compound; space group; case; theory; remark; result
pristine CoSi2(111) terminated by a complete Si–Co–Si triple layer; -; "Cl atom (bonded to Si of the surface; one of 2 alike) of reacted WCl5 (split into Cl2W (on Co and Si), 2 × Cl (on Si) and Cl (on Co and Si)), surface coverage 0.91 nm⁻²"; r2SCAN on r2SCAN+rVV10 geometries; other products may be lower; "ground-state Bader charge of Cl -0.72 e; net Bader charge of the core-ionized chlorine atom, core-hole charge included -0.06 e; ΔN_Bader of the adsorbate (core-hole state minus ground state, overestimates charge transfer) 0.47"
gas-phase reaction ZnEt2(NMe3) → ZnEt2 + NMe3; -; -; a collision-limit estimate on ωB97M(2)//PBE0-D3(BJ); "not checked against measurements; at the collision or kT/h limit"; log₁₀ of the upper-bound high-pressure-limit rate coefficient in s⁻¹ at 200 °C 13.0
β-silicon nitride; -; Fe substituting for Si (Fe_{Si}), charge state -1, 5 unpaired electrons, free-carrier scattering neglected, defect concentration 1 × 10²⁰ cm⁻³; r2SCAN + T-matrix and Boltzmann transport; "this method missed its lab check on dopants that give free carriers; the defect's scattering is probably a little low; leaves out scattering by the defect's spin or reorientation; this method makes the pure crystal's conductivity far too high"; "average phonon-defect scattering rate at 2 THz 0.72 ns⁻¹; average phonon-defect scattering rate at 3 THz 11 ns⁻¹; average phonon-defect scattering rate at 4 THz 30 ns⁻¹; average phonon-defect scattering rate at 6 THz 200 ns⁻¹; average phonon-defect scattering rate at 8 THz 150 ns⁻¹; average phonon-defect scattering rate at 12 THz 120 ns⁻¹"
diamond cubic silicon; #227; complex of a N interstitial and a substitutional As dopant (N_{i}–As_{Si}), charge +1, spin 1/2, about C1 symmetry, nucleus: Si with 4 Si at 2.33 to 2.36 Å, 3.72 Å from the atom with the most spin, the lower in isotropic coupling's size of 2 such; r2SCAN on HSE06 geometries; this charge is never the stable one; Voronoi spin population of the atom 0.030 electrons
polar orthorhombic (Pca21) ZrO2 with Y on 6.25% of the cation sites, compensating vacancies on 1.56% of the O sites and uncompensated vacancies on 1.56% of the O sites; -; stress-free, one quasi-random Zr30Y2O62 cell, single domain, axis 1 the long one and 3 along the polarization as counted from fluorite; r2SCAN; not checked against measurements; "elastic stiffness coefficient c11 (Voigt notation) 332 GPa; elastic stiffness coefficient c22 (Voigt notation) 367 GPa; elastic stiffness coefficient c33 (Voigt notation) 363 GPa; elastic stiffness coefficient c23 (Voigt notation) 123 GPa; elastic stiffness coefficient c13 (Voigt notation) 105 GPa; elastic stiffness coefficient c12 (Voigt notation) 134 GPa"
one Cl atom on free-standing graphene with a six-atom hole (one ring) whose 6 rim atoms are replaced by N; -; -; transition-state theory on HSE06-D3(BJ) on r2SCAN+rVV10 geometries; "not checked against measurements; rough, by a factor of ten or more; no tunnelling"; "log₁₀ of the rate in s⁻¹ of crossing the membrane's permeation barrier from the landing site (T = 25 °C) 1.9; log₁₀ of the rate in s⁻¹ of crossing the membrane's permeation barrier from the landing site (T = 400 °C) 7.5"
anatase TiO2 co-doped with 3 Ga and 3 Ta on Ti sites per 8 formula units; -; 1 SQS cell, stress = 0; HSE06 on r2SCAN+rVV10 geometries; "the same calculation in r2SCAN+rVV10 missed its lab check; these methods wrongly put other TiO2 phases below rutile"; E_rel (rutile reference) -11.9 meV per formula unit
zinc blende aluminum phosphide; -; Zn substituting for Al (Zn_{Al}); DD-RSH-CAM; this charge state isn't settled; "shortest Zn–P bond length, q = 0 2.38 angstrom; zinc displacement from the lattice site in the 0 charge state 0.04 angstrom; shortest Zn–P bond length, q = -1 2.40 angstrom; zinc displacement from the lattice site in the -1 charge state 0.00 angstrom"